First-principles data

With PBEsol, we obtain for the (10-10) hexagonal AuAg₅ surface (P-62m, #189) (8.6 Å thick film) a calculated band gap of 0.00 eV.